r²SCAN predicts that a neutral Ti vacancy in TiIrSi2 in Pmc21 (32-atom cell) has an average DOS within approximately ±0.4 eV of the Fermi level of 0.497 states/eV per atom.